Calculated properties

With r2SCAN+rVV10, we obtain for GeCl4 adsorbed on Si(111), with one H on each top Si atom (coverage 0.87 per nm², intact) a smallest interatomic distance between non-bonded adsorbate Cl and surface H atoms of 3.12 Å and a largest change in Ge–Cl bond distance upon adsorption of 0.003 Å.